First-principles data

At the PET-OMat-S (machine-learned potential) level, a (11-20) slab of AsCuNa (space group P6<sub>3</sub>/mmc, No. 194) (8.1-Å-thick slab) shows a surface energy per unit area of 0.70 J m⁻².
According to PET-OMat-S (machine-learned potential), a (110) slab of Ge<sub>4</sub>ScTa (space group F222, No. 22) (6.7-Å-thick slab) has a surface energy per unit area of 1.18 J m⁻².
According to TPSS, a (010) slab of GeSe<sub>2</sub> (space group Fdd2, No. 43) (9.8-Å-thick slab) (remark: doubtful: it includes the strain energy of another functional's geometry) has a surface energy per unit area of 0.17 J m⁻².
At the GGA-PBEsol level, a (11-20) slab of Al<sub>2</sub>InN<sub>4</sub>Y (space group P3m1, No. 156) (8.5-Å-thick slab) (remark: doubtful: it includes the strain energy of another functional's geometry) shows a surface energy per unit area of 1.08 J m⁻².
At the r²SCAN level, a (110) slab of HfO<sub>4</sub>Sn (space group I4<sub>1</sub>md, No. 109) (7.2-Å-thick slab) shows a surface energy per unit area of 1.53 J m⁻².
According to r²SCAN, a (11-20) slab of AlCTi<sub>2</sub> MAX phase (4.6-Å-thick slab) (remark: doubtful: it includes the strain energy of another functional's geometry) has a surface energy per unit area of 2.58 J m⁻².
At the r²SCAN level, a (110) slab of Cu<sub>2</sub>HfSc (space group P4/mmm, No. 123) (4.5-Å-thick slab) shows a surface energy per unit area of 1.62 J m⁻².
According to r²SCAN+SOC, a (11-20) slab of Mg<sub>2</sub>S<sub>3</sub>SeZn<sub>2</sub> (space group P3m1, No. 156) (3.9-Å-thick slab) (remark: doubtful: it includes the strain energy of another functional's geometry) has a surface energy per unit area of 0.46 J m⁻².
At the PW91 level, a (001) slab of rock-salt InN (space group Fm-3m, No. 225) (9.4-Å-thick slab) (remark: doubtful: it includes the strain energy of another functional's geometry) shows a surface energy per unit area of 0.74 J m⁻².
According to GGA-PBE, the (010) surface of C54 TiSi2 (space group Fddd) (10.3 Å film) has a surface energy per unit area of 1.89 J m⁻².
According to GGA-PBEsol, a (11-20) slab of C<sub>2</sub>NbTi (space group R-3m, No. 166) (4.6-Å-thick slab) has a surface energy per unit area of 3.82 J m⁻².
According to PBE+SOC, the (001) surface of MgAg2 (space group Immm) (13.3 Å film) (remark: doubtful: it includes the strain energy of another functional's geometry) has a surface energy per unit area of 1.12 J m⁻².
According to PET-MAD-S 1.6 (machine-learned potential), the (010) surface of TiTaSi4 (space group P21/m) (3.6 Å film) has a surface energy per unit area of 1.72 J m⁻².
At the PBEsol+D3(BJ) level, a (100) slab of KLiS<sub>2</sub>Zn (space group I-4m2, No. 119) (3.9-Å-thick slab) (remark: doubtful: it includes the strain energy of another functional's geometry) shows a surface energy per unit area of 0.64 J m⁻².
According to WC, a (110) slab of Co<sub>4</sub>Fe<sub>5</sub>Ni (space group P4/mmm, No. 123) (4.0-Å-thick slab) (remark: doubtful: it includes the strain energy of another functional's geometry) has a surface energy per unit area of 2.78 J m⁻².
According to GGA-PBE, a (11-20) slab of CoO<sub>2</sub>Pd delafossite (7.2-Å-thick slab) has a surface energy per unit area of 1.47 J m⁻².
According to optB86b-vdW, a (001) slab of MoSi (space group P2<sub>1</sub>3, No. 198) (7.3-Å-thick slab) (remark: doubtful: it includes the strain energy of another functional's geometry) has a surface energy per unit area of 2.52 J m⁻².
At the GGA-PBEsol level, a (11-20) slab of Pb<sub>3</sub>S<sub>2</sub>Se (space group P-3m1, No. 164) (8.4-Å-thick slab) shows a surface energy per unit area of 0.35 J m⁻².
At the optB88-vdW level, a (11-20) slab of As<sub>3</sub>GaIn<sub>2</sub> (space group P3m1, No. 156) (6.3-Å-thick slab) (remark: doubtful: it includes the strain energy of another functional's geometry) shows a surface energy per unit area of 0.62 J m⁻².
According to GGA-PBEsol, a (001) slab of AlO<sub>3</sub>Sc perovskite (7.4-Å-thick slab) has a surface energy per unit area of 1.79 J m⁻².
At the GGA-PBEsol level, a (001) slab of BCo (space group Pnma, No. 62) (5.8-Å-thick slab) shows a surface energy per unit area of 3.55 J m⁻².
Experimentally, Au (Fm-3m) has a mean surface energy of 1.35 J/m² (solid-vapor). According to revPBE+D3(BJ), the (0001) surface of hcp Au (space group P63/mmc) (21.9 Å film) (remark: doubtful) has a surface energy per unit area of 1.68 J m⁻².
According to PBE+D3, a (100) slab of BiCuOTe (space group P4/nmm, No. 129) (8.0-Å-thick slab) has a surface energy per unit area of 0.59 J m⁻².
According to r²SCAN, a (001) slab of N<sub>3</sub>Ta<sub>2</sub>Ti (space group I4/mmm, No. 139) (6.5-Å-thick slab) (remark: doubtful: it includes the strain energy of another functional's geometry) has a surface energy per unit area of 1.24 J m⁻².